Calculated properties

We ran HSE06 ΔSCF on r2SCAN geometries on an O atom (neighbours Zn at 1.87 Å (which has 3 O), Zn at 1.93 Å (4 O), Zn at 1.98 Å (4 O), Zn at 2.29 Å (4 O); 2.61 Å from the defect) at interstitial H (charge -1; as H on metal; nearest metals Zn at 1.7 Å, Zn at 1.7 Å, Ga at 2.9 Å, Zn at 3.2 Å and Zn at 3.2 Å) in amorphous Ga-Zn oxide (Ga:Zn = 1:5) (remark: not checked against measurements; a learned potential made the glass; usually not the lowest form at this charge; without the cell's charged background, about 0.2 eV higher per unit of positive charge) and found that its O 1s core-level binding energy shift relative to the O average in the defect-free film is -0.35 eV.
When a surface O atom (bonded to H and 2 La; accepting an H bond from O; 0.2 Å above the adsorbate-free surface's top heavy atom) beside intact adsorbed MeOH on hydroxylated hexagonal La2O3(0001), with 10.0 OH per nm² (coverage 0.83 per nm²) is calculated with HSE06 ΔSCF on r2SCAN+rVV10 geometries (remark: its lab check passed, but had no case like this; one of several forms of this termination; the surface is metastable, as it has a lower form; the substrate's O line converged slowly; a bond of the surface opens; a little less sure, as it converged slowly), the O 1s binding energy shift relative to the substrate peak is 2.85 eV.
We ran HSE06 ΔSCF on an O atom (bonded to 2 Hf at 1.99 to 2.66 Å and 1 Zr at 2.02 Å; 2.9 Å from the defect's centre; 3.1 Å into the orthorhombic Hf0.5Zr0.5O2 from the interface) at an O vacancy (charge 0; 4.5 Å into the orthorhombic Hf0.5Zr0.5O2 from the interface) in a stack of o-phase Hf0.5Zr0.5O2(100) on an amorphous SiO2 layer (remark: atoms' shifts narrowly missed their lab check; one small model of the interface; the alloy is an ordered stand-in) and found that its O 1s core-level shift from the average line within undefected orthorhombic-phase Hf0.5Zr0.5O2 is -0.81 eV.
When an O atom (bonded to 3 Al at 1.76 to 1.84 Å; 2.4 Å from the defect's centre; 1.0 Å into the amorphous Al2O3 from the interface) at an O vacancy (charge 0; 1.9 Å into the amorphous Al2O3 from the interface) in a stack of amorphous-Al2O3/β-Ga2O3(-201) stack is calculated with PBEsol ΔSCF on HSE06 geometries (remark: atoms' shifts narrowly missed their lab check; one small model of the interface; the glass has partly ordered; includes this model's interface dipole), the O 1s core-level binding-energy shift vs. the mean line in undefected β-Ga2O3 is -0.37 eV, the initial-state part of the O 1s shift (relative to the mean line inside the β-Ga2O3 without the defect) is -1.05 eV and the final-state (screening) part of the O 1s shift (relative to the mean line inside the β-Ga2O3 without the defect) is 0.68 eV.
When an O atom (of a hydroxyl; neighbours Ga at 1.98 Å (which has 5 O), Ga at 2.01 Å (5 O); H at 0.970 Å; 0.97 Å from the defect) at interstitial H (charge -1; as a hydroxyl; nearest metals Ga at 2.4 Å, Ga at 2.5 Å, Ga at 2.8 Å, Ga at 3.0 Å and Ga at 3.0 Å) in Ga2O3 in the amorphous state is calculated with r2SCAN ΔSCF (remark: a learned potential made the glass; metals trap two of the electrons; includes a lasting rearrangement of the glass; without the cell's charged background, about 0.2 eV higher per unit of positive charge), the O 1s core-level binding energy shift relative to the O average in the defect-free film is 0.48 eV.
We ran HSE06 ΔSCF on r2SCAN+rVV10 geometries on an O atom (bonded to H and O, and to Hf of the surface) of intact adsorbed H2O2 on hydroxylated (001) surface of monoclinic HfO2 with 7.6 bridging OH groups per nm² (0.95 nm⁻² coverage) (remark: not checked against measurements; less sure, as electrons probably drifted into a level that the hole pulls down) and found that its O 1s binding energy shift relative to the O atom bonded to H and O in gas-phase H2O2 is -0.79 eV.
We ran r2SCAN ΔSCF on r2SCAN+rVV10 geometries on an O atom (in C9H21O3Ti; bonded to C and Ti; one of 2 alike) of the adsorbed product of the step O-H* + Ti(OiPr)4 → O-Ti(OiPr)3* + iPrOH on hydroxylated (001) surface of monoclinic ZrO2 with 7.5 bridging OH groups per nm² (0.93 nm⁻² coverage) (remark: not checked against measurements; the product may have lower forms) and found that its oxygen 1s core-level binding-energy shift relative to O bonded to C and Ti in gaseous Ti(OiPr)4 is -0.51 eV, its initial-state part of the O 1s shift (relative to O bonded to C and Ti in gaseous Ti(OiPr)4) is 0.61 eV and its final-state (screening) part of the O 1s shift (relative to O bonded to C and Ti in gaseous Ti(OiPr)4) is -1.12 eV.
We ran HSE06 ΔSCF on an O atom (bonded to 1 Ga at 1.85 Å and 3 Zn at 2.06 to 2.18 Å; 4.9 Å from the defect's centre; 5.9 Å into the amorphous InGaZn4O7 from the other interface) at an O vacancy (charge +2; 5.5 Å into the amorphous InGaZn4O7 from the interface) in a stack of amorphous HfO2 on amorphous InGaZn4O7 (remark: atoms' shifts narrowly missed their lab check; one small model of the interface; includes a wider rearrangement of the stack) and found that its defect-induced shift in the O 1s binding energy of the same atom is 0.71 eV.
We ran r2SCAN ΔSCF on HSE06 geometries on an O atom (bonded to 1 S at 1.50 Å and 1 Zn at 2.04 Å with an angle of 128°; bonded to the added S; 1.5 Å into the amorphous InGa3Zn2O8 from the interface) at an O vacancy with added S (charge +6; 0.3 Å into the amorphous InGa3Zn2O8 from the interface) in a stack of bilayer of a-Al2O3 on top of a-InGa3Zn2O8 (remark: atoms' shifts narrowly missed their lab check; one small model of the interface; includes a wider rearrangement of the stack; an unsure alignment; atoms move off their sites; the passivant doesn't stay bonded at the defect) and found that its defect-induced shift in the O 1s binding energy of the same atom is 2.69 eV.
When an O atom (bonded to 2 Si at 1.62 to 1.65 Å with an angle of 127°; 2.8 Å from the defect's centre; 4.3 Å into the amorphous SiO2 from the electrode's outer plane) at N on O's site (1.9 Å into the amorphous SiO2 from the electrode's outer plane) in a stack of amorphous SiO2 sandwiched between TiN(001) electrodes with 1.7 additional O atoms/nm² is calculated with LAK ΔSCF on r2SCAN geometries (remark: atoms' shifts narrowly missed their lab check; one small model of the interface), the defect-induced shift in the O 1s binding energy of the same atom is -0.53 eV.
When an O atom (of a hydroxyl; neighbours In at 2.17 Å (which has 6 O), In at 2.29 Å (5 O), In at 2.38 Å (6 O); H at 0.985 Å; 0.98 Å from the defect) at interstitial H (charge -1; as a hydroxyl; nearest metals In at 2.4 Å, Ga at 2.4 Å, In at 2.6 Å, In at 2.6 Å and In at 3.1 Å) in amorphous In-Ga-O with In:Ga = 2:1 is calculated with r2SCAN ΔSCF (remark: a learned potential made the glass; metals trap two of the electrons, and in HSE06 such forms are almost never as stable as charge +1; includes a lasting rearrangement of the glass; without the cell's charged background, about 0.2 eV higher per unit of positive charge), the O 1s core-level binding energy shift relative to the O average in the defect-free film is 1.46 eV.
When an O atom (bonded to 2 Si at 1.62 Å with an angle of 139°; 5.5 Å into the amorphous SiO2 from the interface) in a stack of SiO2 on 3C-SiC(001) is calculated with PBEsol ΔSCF on HSE06 geometries (remark: atoms' shifts narrowly missed their lab check; one small model of the interface), the O 1s CLS vs. mean BE inside a-SiO2 is -0.11 eV, the initial-state O 1s CLS (vs. a-SiO2 interior average) is -0.15 eV and the screening contribution to the O 1s binding energy shift relative to the average in the amorphous SiO2 interior is 0.04 eV.
When an O atom (in C13H17HfO; bonded to C and Hf) of reacted Hf(MeCp)2Me(OMe) (split into C13H17ClHfO (with Cl from the slab, with no bond to the surface) and CH3 (on Si)) on 2×1-reconstructed Si(100) slab with both atoms of every dimer singly Cl-terminated (0.42 nm⁻² coverage) is calculated with PBEsol ΔSCF on r2SCAN+rVV10 geometries (remark: not checked against measurements; other products may be lower), the core-level O 1s binding-energy shift (relative to O bonded to C and Hf in gaseous Hf(MeCp)2Me(OMe)) is -0.45 eV.
When an O atom (bonded to 3 Al at 1.71 to 1.83 Å; 4.4 Å from the defect's centre; 5.0 Å into the amorphous Al2O3 from the interface at the Ga face (0001) of Al0.25Ga0.75N) at an O vacancy (charge +2; 3.6 Å into the amorphous Al2O3 from the interface at the Ga face (0001) of Al0.25Ga0.75N) in a stack of Al2O3 film on the Al0.25Ga0.75N(0001) substrate is calculated with r2SCAN ΔSCF on HSE06 geometries (remark: atoms' shifts narrowly missed their lab check; one small model of the interface; the glass has partly ordered; includes a wider rearrangement of the stack), the O 1s XPS peak shift toward higher binding energy from the average position inside the amorphous Al2O3 before the defect is introduced is 0.18 eV.
We ran LAK ΔSCF on r2SCAN geometries on the O atom (of those within 4 Å) whose 1s level changes most at interstitial H (charge -1) in In-Ga-Zn oxide (amorphous, 1:1:2 metal atomic ratio) (remark: not checked against measurements; a learned potential made the glass; without the cell's charged background, about 0.2 eV higher per unit of positive charge; some sites include a lasting rearrangement of the glass; most sites probably have a lower form) and found that its ΔBE(O 1s) vs. the defect-free film's O mean, avg. of the 3 sites bonded to 1 In + 2 Ga is 0.03 eV and its mean O 1s core-level binding-energy shift over the 5 sites bonded to 1 In, 1 Ga and 1 Zn (relative to the O mean in the defect-free film) is -0.62 eV.
We ran r2SCAN ΔSCF on HSE06 geometries on an O atom (bonded to 3 Al at 1.74 to 2.00 Å; 5.4 Å into the amorphous Al2O3 from the interface) in a stack of Al2O3 on gallium-terminated (001) GaSb (remark: atoms' shifts narrowly missed their lab check; one small model of the interface) and found that its O 1s CLS vs. mean BE inside a-Al2O3 is 0.02 eV.
When an O atom (bonded to 3 Hf at 1.96 to 2.20 Å; 4.5 Å from the defect's centre; 2.2 Å into the amorphous HfO2 from the interface) at an O vacancy (charge 0; 2.7 Å into the amorphous HfO2 from the interface) in a stack of HfO2 on Si(001) is calculated with PBEsol ΔSCF on HSE06 geometries (remark: atoms' shifts narrowly missed their lab check; one small model of the interface), the O 1s XPS peak shift toward higher binding energy from the average position inside the amorphous HfO2 before the defect is introduced is -0.23 eV, the initial-state component of the O 1s binding-energy shift, referenced to the average peak position inside the pristine a-HfO2 is -0.20 eV and the total minus initial-state O 1s BE shift, both measured from the mean line inside the amorphous HfO2 with the defect absent is -0.03 eV.
When an O atom (bonded to 2 Si at 1.59 to 1.65 Å with an angle of 129°; 3.9 Å from the defect's centre; 3.3 Å into the amorphous SiO2 from the interface) at an N vacancy (charge +3; 0.6 Å into the GaN from the interface) in a stack of SiO2 film on the GaN(1-100) substrate is calculated with r2SCAN ΔSCF on HSE06 geometries (remark: atoms' shifts narrowly missed their lab check; one small model of the interface; includes a wider rearrangement of the stack; atoms move off their sites; not converged with the cell's size), the O 1s XPS peak shift toward higher binding energy from the average position inside the amorphous SiO2 before the defect is introduced is 3.04 eV.
When an O atom (neighbours Zn at 1.96 Å (which has 4 O), Zn at 1.99 Å (3 O), In at 2.11 Å (5 O), In at 2.46 Å (6 O); 3.05 Å from the defect) at interstitial H (charge -1; as H on metal; nearest metals Zn at 1.6 Å, Zn at 1.7 Å, Ga at 3.0 Å, Ga at 3.1 Å and Zn at 3.6 Å) in In-Ga-Zn oxide (amorphous, 1:1:4 metal atomic ratio) is calculated with HSE06 ΔSCF on r2SCAN geometries (remark: not checked against measurements; a learned potential made the glass; usually not the lowest form at this charge; without the cell's charged background, about 0.2 eV higher per unit of positive charge), the O 1s core-level binding energy shift relative to the O average in the defect-free film is -0.29 eV.
When an O atom (bonded to 2 Si at 1.63 to 1.65 Å with an angle of 124°; 2.6 Å from the defect's centre; 5.9 Å into the amorphous SiO2 from the interface) at an O vacancy (charge 0; 3.4 Å into the amorphous SiO2 from the interface) in a stack of SiO2/Si(110) is calculated with PBEsol ΔSCF on HSE06 geometries (remark: atoms' shifts narrowly missed their lab check; one small model of the interface), the O 1s XPS peak shift toward higher binding energy from the average position inside the amorphous SiO2 before the defect is introduced is -0.25 eV, the initial-state component of the O 1s binding-energy shift, referenced to the average peak position inside the pristine a-SiO2 is 0.03 eV and the total minus initial-state O 1s BE shift, both measured from the mean line inside the amorphous SiO2 with the defect absent is -0.28 eV.
When an O atom (in OH; bonded to H, and to 2 W of the surface; donating an H bond to O) of reacted BuPO3H2 (split into C4H10O2P (on W) and OH (on W)) on bare (110)-oriented tungsten surface (0.67 nm⁻² coverage) is calculated with r2SCAN ΔSCF on r2SCAN+rVV10 geometries (remark: not checked against measurements; other products may be lower), the core-level O 1s binding-energy shift (relative to O bonded to H and P in gaseous BuPO3H2, after adding the adsorbate-free surface's work function) is -3.19 eV, the initial-state part of the O 1s shift (relative to O bonded to H and P in gaseous BuPO3H2, after adding the adsorbate-free surface's work function) is 0.68 eV and the final-state (screening) part of the O 1s shift (relative to O bonded to H and P in gaseous BuPO3H2, after adding the adsorbate-free surface's work function) is -3.87 eV.
We ran r2SCAN ΔSCF on r2SCAN+rVV10 geometries on an O atom (in C4CrO4; bonded to C, and to Ir of the surface) of reacted Cr(CO)6 (split into C4CrO4 (on Ir), CO2 (with O from the slab, with no bond to the surface) and CO (on Ir)) on Ir(111) with one fcc-bound O atom per four top-layer Ir atoms (2×2 periodicity) (0.98 nm⁻² coverage) (remark: not checked against measurements; other products may be lower) and found that its ΔBE(O 1s) vs. O bonded to C in Cr(CO)6(g) (adsorbate-free surface work function Φ added) is -2.79 eV, its O 1s BE shift, initial-state part (adsorbate-free surface WF added, reference: O bonded to C in gas-phase Cr(CO)6) is 0.10 eV and its electronic relaxation part of the work-function-corrected oxygen 1s XPS shift vs. O attached to C in Cr(CO)6 vapour (Φ of the adsorbate-free surface added) is -2.89 eV.
When Na at an interstitial site paired with Si-site Mg (Na_{i}–Mg_{Si}) in quartz (silica) (P3221, no. 154) (charge -1, atom: O with 1 Si at 1.56 Å, 1 Mg at 1.93 Å and 1 Na at 2.14 Å, 1.9 Å from the defect) is calculated with PBEsol ΔSCF on r2SCAN geometries (remark: such values missed their lab check), the O 1s core-level shift relative to the perfect crystal is -2.99 eV.
We ran r2SCAN ΔSCF on r2SCAN+rVV10 geometries on an O atom (in C9H21O3Ti; bonded to C and Ti, and to Mo of the surface) of reacted Ti(OiPr)4 (split into C9H21O3Ti (on Mo and O) and C3H7O (on Mo)) on Mo(110)-(2×1)-O (θ = 1/2, 3-fold hollow sites) (0.55 nm⁻² coverage) (remark: not checked against measurements; other products may be lower) and found that its core-level O 1s binding-energy shift (relative to O bonded to C and Ti in gaseous Ti(OiPr)4, after adding the adsorbate-free surface's work function) is -0.04 eV, its initial-state part of the O 1s shift (relative to O bonded to C and Ti in gaseous Ti(OiPr)4, after adding the adsorbate-free surface's work function) is 2.17 eV and its final-state (screening) part of the O 1s shift (relative to O bonded to C and Ti in gaseous Ti(OiPr)4, after adding the adsorbate-free surface's work function) is -2.21 eV.
We ran HSE06 ΔSCF on r2SCAN geometries on an O atom (neighbours In at 2.15 Å (which has 5 O), In at 2.23 Å (5 O), In at 2.29 Å (6 O), In at 2.33 Å (5 O)) in In-Ga-Zn oxide (amorphous, 10:1:1 metal atomic ratio) (quenched structure 6, no defects) (remark: not checked against measurements; a learned potential made the glass) and found that its O 1s core-level binding energy shift relative to the O average in the defect-free film is 0.13 eV.
We ran PBEsol ΔSCF on HSE06 geometries on an O atom (bonded to 1 H at 0.97 Å and 2 Al at 1.81 to 1.89 Å; bonded to the added H; 3.1 Å into the amorphous Al2O3 from the interface at the Ga face (0001) of GaN) at an O vacancy with added H (charge +3; 2.7 Å into the amorphous Al2O3 from the interface at the Ga face (0001) of GaN) in a stack of Al2O3 film on the GaN(0001) substrate (remark: atoms' shifts narrowly missed their lab check; one small model of the interface; the glass has partly ordered; includes a wider rearrangement of the stack; atoms move off their sites; the passivant doesn't stay bonded at the defect) and found that its O 1s XPS peak shift toward higher binding energy from the average position inside the amorphous Al2O3 before the defect is introduced is 3.02 eV, its initial-state component of the O 1s binding-energy shift, referenced to the average peak position inside the pristine a-Al2O3 is 2.72 eV and its total minus initial-state O 1s BE shift, both measured from the mean line inside the amorphous Al2O3 with the defect absent is 0.30 eV.
We ran LAK ΔSCF on r2SCAN geometries on an O atom (of a hydroxyl; neighbours In at 2.10 Å (which has 6 O), Zn at 2.11 Å (4 O), Zn at 2.43 Å (5 O); H at 0.968 Å; 0.97 Å from the defect) at interstitial H (charge +1; as a hydroxyl; nearest metals Zn at 2.5 Å, In at 2.6 Å, Zn at 2.6 Å, Zn at 2.6 Å and In at 3.0 Å) in amorphous In-Zn-O with In:Zn = 1:2 (remark: a learned potential made the glass; includes a lasting rearrangement of the glass; without the cell's charged background, about 0.2 eV higher per unit of positive charge) and found that its O 1s core-level binding energy shift relative to the O average in the defect-free film is 1.50 eV.
When an O atom (neighbours Ga at 1.87 Å (which has 4 O), Zn at 2.04 Å (4 O), In at 2.14 Å (5 O), In at 2.38 Å (6 O)) in In-Ga-Zn oxide (amorphous, 2:1:2 metal atomic ratio) (quenched structure 5, no defects) is calculated with HSE06 ΔSCF on r2SCAN geometries (remark: not checked against measurements; a learned potential made the glass), the O 1s core-level binding energy shift relative to the O average in the defect-free film is 0.76 eV.
When an O atom (bonded to 3 Al at 1.82 to 1.96 Å; 4.5 Å from the defect's centre; 5.3 Å into the amorphous Al2O3 from the interface) at an O vacancy (charge 0; 5.1 Å into the amorphous Al2O3 from the interface) in a stack of bilayer of a-Al2O3 on top of a-InGaZn4O7 is calculated with HSE06 ΔSCF (remark: atoms' shifts narrowly missed their lab check; one small model of the interface), the O 1s XPS peak shift toward higher binding energy from the average position inside the amorphous Al2O3 before the defect is introduced is -0.04 eV.
We ran HSE06 ΔSCF on r2SCAN geometries on an O atom (neighbours Ga at 1.88 Å (which has 4 O), Ga at 1.90 Å (5 O), Ga at 1.91 Å (4 O); 2.16 Å from the defect) at an O vacancy (charge +2; the missing O was bonded to 2 Ga and 1 Zn; nearest metals Ga at 2.1 Å, Ga at 2.5 Å, Zn at 2.6 Å, Ga at 2.9 Å and Ga at 3.3 Å) in amorphous Ga-Zn oxide (Ga:Zn = 5:1) (remark: not checked against measurements; a learned potential made the glass; includes a lasting rearrangement of the glass; without the cell's charged background, about 0.2 eV higher per unit of positive charge) and found that its O 1s core-level binding energy shift relative to the O average in the defect-free film is 0.91 eV.
We ran r2SCAN ΔSCF on an O atom (neighbours Zn at 1.97 Å (which has 4 O), In at 2.07 Å (6 O), In at 2.14 Å (5 O); 2.97 Å from the defect) at interstitial H (charge -1; as H on metal; nearest metals In at 1.8 Å, In at 1.9 Å, In at 3.0 Å, In at 3.5 Å and Zn at 3.6 Å) in amorphous In-Zn-O with In:Zn = 5:1 (remark: not checked against measurements; a learned potential made the glass; usually not the lowest form at this charge; without the cell's charged background, about 0.2 eV higher per unit of positive charge) and found that its O 1s core-level binding energy shift relative to the O average in the defect-free film is -0.13 eV.
When Sn-site Y paired with Sn-site Na (Y_{Sn}–Na_{Sn}) in alpha-tin monoxide (P4/nmm, no. 129) (charge 0, atom: O with 2 Sn at 2.15 to 2.16 Å, 1 Y at 2.16 Å and 1 Na at 2.34 Å, 2.2 Å from the defect) is calculated with HSE06 ΔSCF on r2SCAN geometries (remark: such values missed their lab check), the O 1s core-level shift relative to the perfect crystal is -0.30 eV.